Ni3TeSe (P2_1/m) by r2SCAN -> intraband plasma frequency 2.70 eV, rms band velocity at the Fermi level 2.80 ×10⁵ m/s, interconnect figure of merit ρλ 20.6 ×10⁻¹⁶ Ω m², lowest plasma frequency ωp 2.25 eV, max. plasma freq. 3.18 eV, product of resistivity and electron mean free path along the most favourable axis 14.9 ×10⁻¹⁶ Ω m²
SrAg6Zn6 (Immm) by r2SCAN -> cell volume per atom 17.2 A^3/atom
AlZrSi (Cmcm) by r2SCAN -> 450 nm reflectance 53 %, 550 nm reflectance 54 %, 633 nm reflectance 54 %, 650 nm reflectance 53 %
ZnGeF6 (Fm-3m) by r2SCAN -> electron effective mass for density of states calculations 0.45 mₑ, Nc at 300 K 7.5e+18 per cm³, hole eff. mass 2.0 mₑ, DOS effective mass m*_DOS (holes) 11 mₑ, NV (300 K) 9.3e+20 per cm³, energy separation ΔE to the next valence band 0.00 eV